1. ordered Si0.25Ge0.75O2 [P1, #1]: DFT (PBEsol) one-third of the trace of the high-frequency dielectric tensor 2.315, n∞ (orientational average) 1.522
2. MgHf2N3I [P4/mmm, #123]: DFT (PBE) D(E) averaged from about 0.2 eV below to about 0.2 eV above EF 0.225 states/eV per atom
3. B1 NbC, Hf substitutional on Nb, 1 out of 16: DFT (PBEsol) substitution energy -0.74 eV
4. Ni2GeSi [P21/m]: SevenNet-0 (machine-learned potential) (remark: without LO-TO splitting) highest optical phonon frequency at Γ 338 1/cm
5. rock-salt ZrN (001) surface [Fm-3m, #225], film thickness 6.9 Å: vdW-DF D(E) averaged from about 0.2 eV below to about 0.2 eV above EF 0.316 states/eV per atom
6. C14 YOs2 [P6_3/mmc, #194], La substitutional on Y, 1 out of 12: DFT (PBEsol) substitution energy 0.96 eV
7. Ag [Cmcm]: DFT (PBE) D(E) averaged from about 0.4 eV below to about 0.4 eV above EF 0.276 states/eV per atom, polarization-averaged intraband plasma energy 8.894 eV, directionally averaged resistivity–mean free path product 8.670 10⁻¹⁶ Ω m²; vs measured: Ag (Fm-3m): plasma energy 9.12 eV (Drude model)
8. ordered Cs0.2K0.8 [C2/m, #12]: DFT (r2SCAN) average volume per atom 84.6 Å3/atom